Simulation summary

triclinic Rh2SbSe8 (P-1, #2) was studied in r2SCAN, where its electronic DOS in a window of about ±0.4 eV centered on the Fermi energy equals 0.371 states/eV per atom.

Within LAK, rutile-type ZrO2(001) surface (P42/mnm, #136) (t_film = 4.9 Å) (remark: doubtful: it includes the strain energy of another functional's geometry) is found to have a surface energy σ of 2.29 J/m^2. In experiments on ZrO2 (monoclinic, P21/c), the mean surface energy is 2.9 J/m² (surface enthalpy, hydrated surface, averaged over facets, calorimetry on nanoparticles).

orthorhombic Al2SeS(100) surface (Pmn21, #31) (t_film = 5.6 Å) was studied in PET-MAD-S 1.6+D3(BJ) (machine-learned potential), where its surface energy σ equals 0.84 J/m^2.

The (110) surface of AgPb (Pm-3m) (7.8 Å film) was studied in PBE, where its surface energy σ equals 0.40 J/m^2.

monoclinic ZrTiO4 (P2/c, #13) was studied in WC (remark: doubtful: it includes the strain energy of another functional's geometry), where its formation energy per atom equals -3.29 eV atom⁻¹. As measured, ZrTiO4 (Pbcn) has a formation enthalpy of -2024.1 kJ/mol (298 K).

Within PW91, a (001)-oriented film of Co (~12 Å thick, outermost Co replaced by Fe) is found to have a WF of 4.72 eV.

Within r2SCAN+rVV10, Sn2SSe (Amm2) is found to have an electron effective mass m* of 0.19 mₑ.

The Al_Ge defect in trigonal CdGeN2 (P3m1, #156) (with 11.1% aluminum and +1% equibiaxial strain parallel to (0001) in the ordered crystal's frame) was studied in PBE, where its lattice parameter a equals 3.360 Å, its unit-cell parameter c equals 5.802 Å, its mean dopant–nearest-neighbour distance equals 1.807 Å and its relative variation of the volume per atom equals -0.231 %.

Within PBE, monoclinic GeSi2N4(010) surface (P21/m, #11) (t_film = 5.9 Å) is found to have a valence band maximum below the vacuum level of 6.02 eV.

orthorhombic SnGeSi4(100) surface (Imm2, #44) (H-terminated 4.0 Å slab) was studied in HSE06@PBE, where its conduction band minimum below the vacuum level equals 2.91 eV.

The Al_Ga (q = 0) defect (site 1 of 5) in monoclinic Ga5AlN6 (Cm, #8) (24-site supercell, all Δμ = 0 relative to the elemental phases) was studied in LDA (remark: doubtful: it includes the strain energy of another functional's geometry), where its defect formation energy equals -1.87 eV.

rhombohedral GeP3(10-11) surface (R-3m, #166) (t_film = 5.1 Å) was studied in PBE, where its WF equals 4.03 eV.

Within PBE0@PBE, zincblende GaN(110) surface (t_film = 4.8 Å) is found to have a calculated band gap of 3.16 eV. Experiment gives bulk GaN (cubic, F-43m) a band gap of 3.3 eV.

orthorhombic W2MoSi6(001) surface (C222, #21) (t_film = 6.6 Å) was studied in r2SCAN, where its WF equals 4.26 eV.

Within r2SCAN, the Mo_Ru defect (next to 7 Al, 2 Co, 2 Cu and 3 Ru) in monoclinic Ru4Co2Cu2Al7 (Cm, #8) (doped with 25% molybdenum) is found to have an electronic DOS in a window of about ±0.4 eV centered on the Fermi energy of 0.461 states/eV per atom, a spin polarization P close to the Fermi level of -16.80 %, a net spin magnetisation per cell of 4.237 μB and a max. atomic spin moment ms of 2.060 μB.

Within WC, tetragonal AlPO4 (I-4, #82) (with -1% equibiaxial strain applied parallel to (001)) is found to have a calculated widest band gap in the vicinity of the Fermi level of 5.941 eV and a calculated gap between the highest occupied and lowest unoccupied levels of 5.941 eV. Measurements on unstrained AlPO4 (phase not stated) find an optical gap of 8.1 eV.

Within PBE, a (001)-oriented film of LaSe (~9 Å thick, outermost La replaced by Gd) is found to have a max. atomic spin moment ms of 6.630 μB.

monoclinic CdSnO3(100) surface (C2/m, #12) (t_film = 5.8 Å) was studied in PBE, where its valence band maximum below the vacuum level equals 6.98 eV.

Within r2SCAN, monoclinic WGeSi(010) surface (Cm, #8) (t_film = 9.2 Å) is found to have a WF of 4.38 eV.

Within PBE, the C_N defect in orthorhombic NaH2N (Fddd, #70) (substituted fraction x = 1/8) is found to have a net spin magnetisation per cell of 1 μB and a max. atomic spin moment ms of 0.254 μB.

orthorhombic Mn2SeSO8 (Amm2, #38) was studied in rSCAN (remark: doubtful: it includes the strain energy of another functional's geometry), where its formation energy per atom equals -1.42 eV atom⁻¹.

Within r2SCAN, YAuGe (Cmc21) (remark: doubtful) is found to have an electronic DOS in a window of about ±0.4 eV centered on the Fermi energy of 0.158 states/eV per atom.

Within WC, orthorhombic Ru2CoCuAl2 (Cmmm, #65) is found to have a calculated band gap of 0.00 eV.

Within HSE06@PBE, trigonal In3AlP4(11-20) surface (P3m1, #156) (t_film = 6.1 Å) is found to have a valence band maximum below the vacuum level of 5.97 eV.

Within HSE06@PBE, a sheet of PbSe (Cmcm) (3 layers) is found to have a calculated band gap of 1.43 eV. In experiments on bulk PbSe (cubic, Fm-3m), the band gap is 0.28 eV.

Within PBEsol, the Nb_Ti defect in orthorhombic Ti2SiGe (Cmmm, #65) (doped with 25% niobium) is found to have an electronic DOS in a window of about ±0.4 eV centered on the Fermi energy of 0.597 states/eV per atom.

rutile HfO2(001) surface (P42/mnm, #136) (t_film = 4.8 Å) was studied in revPBE, where its conduction band minimum below the vacuum level equals 1.67 eV. Measurements on HfO2 (phase not stated) find an electron affinity of 2.5 eV.

The (10-11) surface of TiO2 (P6222) (7.8 Å film) was studied in PBE, where its valence band maximum below the vacuum level equals 7.88 eV. Measurements on TiO2 (phase not stated) find an ionisation energy of 7.3 eV.

Within PBE, the Ga_Ge defect in orthorhombic TiGeSi (F222, #22) (substituted fraction x = 1/12) is found to have a lattice parameter a of 4.933 Å, a unit-cell parameter b of 8.465 Å, a unit-cell parameter c of 8.716 Å, a doped-site bond distance d_avg, averaged over the 10 nearest neighbours of 2.741 Å and a relative variation of the volume per atom of 0.137 %.

The O_i (q = 0) defect in hcp Re (36-atom host supercell) was studied in PBE, where its greatest distance moved by any host atom equals 0.428 Å.

trigonal Li2BaMgP2O8 (P-3, #147) was studied in PBEsol, where its electron effective mass m* equals 0.48 mₑ.

Within PBE+D3(BJ), the Bi_Te defect in trigonal In2Ga2Se3Te (P3m1, #156) (substituted fraction x = 1/4) (remark: doubtful) is found to have a net spin magnetisation per cell of 0.334 μB and a max. atomic spin moment ms of 0.083 μB.